HISS gives a substitutional Ga impurity at the Zn site in cubic AuInScZn [F-43m] (1 in every 8 substituted) a density of electronic states g(E) within roughly 0.4 eV on either side of the Fermi level of 0.281 states/eV per atom.
r2SCAN+SOC predicts that tetragonal NiPt4Si3Sr2 [P-4m2] has a density of electronic states g(E) within roughly 0.4 eV on either side of the Fermi level of 0.641 states/eV per atom.
BEEF-vdW gives a substitutional Au impurity at the Pd site (site 1 of 3) in tetragonal As3La2PPd4 [P-4m2] (1 in every 16 substituted) a density of electronic states g(E) within roughly 0.4 eV on either side of the Fermi level of 0.396 states/eV per atom.
SOGGA predicts that orthorhombic Al5Co2NiPtRu [Amm2] has a density of electronic states g(E) within roughly 0.4 eV on either side of the Fermi level of 0.448 states/eV per atom.
HISS predicts that a substitutional As impurity at the Sn site in cubic Ba2BiO6Sn [Fm-3m] (1 in every 4 substituted) has a density of electronic states g(E) within roughly 0.4 eV on either side of the Fermi level of 0.062 states/eV per atom.
WC predicts that the neutral Pd vacancy in tetragonal AsCuOPd [P4/nmm] (supercell of 32 atoms) has a density of electronic states g(E) within roughly 0.4 eV on either side of the Fermi level of 0.429 states/eV per atom.
DFT-PBEsol gives a substitutional Ge impurity at the Si site (site 1 of 2) in tetragonal C8MoSi7 [I-4m2] (1 in every 14 substituted) a density of electronic states g(E) within roughly 0.4 eV on either side of the Fermi level of 0.260 states/eV per atom, a total spin magnetic moment of the cell of 0.000 μ_B and a largest local magnetic moment (spin contribution) of 0.000 μ_B.
DFT-HSE06 predicts that a neutral Fe vacancy (13-fold site) in Fe6BSi2 [P31m] (27-atom cell) has a density of electronic states g(E) within roughly 0.4 eV on either side of the Fermi level of 0.284 states/eV per atom, a spin polarisation of the electronic states near the Fermi level of -44.48 %, a total spin magnetic moment of the cell of 40.66 μ_B and a largest local magnetic moment (spin contribution) of 2.707 μ_B.
DFT (LDA) predicts that tetragonal AlNb2Zr [P4/mmm] has a density of electronic states g(E) within roughly 0.4 eV on either side of the Fermi level of 0.963 states/eV per atom.
DFT-PBEsol predicts that tetragonal As2Au4Sr [P42/mnm] has a density of electronic states g(E) within roughly 0.4 eV on either side of the Fermi level of 0.315 states/eV per atom.
r2SCAN+SOC gives monoclinic Ge3Nb4Si5Ti4 [Pm] a density of electronic states g(E) within roughly 0.4 eV on either side of the Fermi level of 0.495 states/eV per atom.
r2SCAN-L gives a substitutional Cu impurity at the Ni site (site 3 of 4) in trigonal NiRu [P3m1] (6.25% Cu substitution) a density of electronic states g(E) within roughly 0.4 eV on either side of the Fermi level of 1.317 states/eV per atom.
DFT-PBEsol gives the neutral Pd vacancy in monoclinic PdSi3Ti3V [Pm] (supercell of 32 atoms) a density of electronic states g(E) within roughly 0.4 eV on either side of the Fermi level of 0.823 states/eV per atom.
DFT-PBEsol predicts that monoclinic CaCdRb4Sn2 [C2/m] has a density of electronic states g(E) within roughly 0.4 eV on either side of the Fermi level of 0.432 states/eV per atom and a mixing enthalpy with respect to Cmcm Rb2CdSn and Cmcm Rb2CaSn of -23.30 meV per atom.
r2SCAN+D3(BJ) predicts that Se substituting for S (site 1 of 8) in TaW2MoS8 [Cm] (1 in 32) has a density of electronic states g(E) within roughly 0.4 eV on either side of the Fermi level of 0.234 states/eV per atom.
v2-sregTM gives a substitutional Li impurity at the Al site (site 2 of 3) in hexagonal Al5Mo [P6322] (10% Li substitution) a density of electronic states g(E) within roughly 0.4 eV on either side of the Fermi level of 0.506 states/eV per atom.